DFT results

crystal & system & method & ZPE correction to the barrier [eV] & zero-point energy correction to the reaction energy to the separated products [eV] \\
\hline
Ge-terminated Si(001)-(2×1), clean apart from the reaction site, with Ge as the top atomic layer & reaction SiHCl* → Si* + HCl(g) (elimination from an adsorbed fragment; the group's Cl leaves with one of its own H atoms) bridging the two atoms of one dimer (Ge and Ge), 2.36 nm² cell & r²SCAN+rVV10 & -0.06 & -0.08 \\